r2SCAN gives the (11-2) face of CaLiMgN$_{3}$Si (C2/m) an ionization energy of 3.44 eV.

r2SCAN predicts that the (0001) face of Ca$_{2}$Cl$_{3}$Mg$_{4}$P$_{3}$ (P-3) has an ionization energy of 5.73 eV.

r2SCAN+rVV10 predicts that the (01-12) face of AlLaN$_{2}$ (P3$_{1}$21) has an ionization energy of 4.05 eV.

In the lab, SiO2 (amorphous) shows an ionisation energy of 9.4 eV. r2SCAN predicts that the (111) face of silicon dioxide (Pm-3m) has an ionization energy of 8.51 eV.